Calculated properties

Si2N2O, silicon recoil atom, sinoite structure, c < b < a, PKA bonded to 3 N and 1 O, 200-atom cell, 0 K, recoil along [-0.25 0.69 1], 46° from the nearest bond direction, impact parameter 0.5 Å to the O atom 3.3 Å ahead, single trajectory at E_PKA = 46.9 eV by r2SCAN molecular dynamics -> time of maximum potential energy 58.8 fs, PKA displacement at the potential energy maximum 2.99 Å, minimum N–N pair separation r_min attained in the simulation box 2.24 Å, minimum N–O distance reached in the cell 1.32 Å, minimum N–Si distance reached in the cell 1.36 Å, minimum O–O pair separation r_min attained in the simulation box 2.19 Å